Calculated properties

At the r²SCAN with semicore states level, an O atom (bonded to 1 In, 1 Ga and 1 Zn at 1.84 to 2.09 Å) in amorphous InGaZnO4 of low density (5.24 g/cm³) (defect-free, quenched sample 5) (remark: such values missed their lab check; a learned potential made the glass) shows a quadrupole coupling C_Q of ¹⁷O of 3.77 MHz.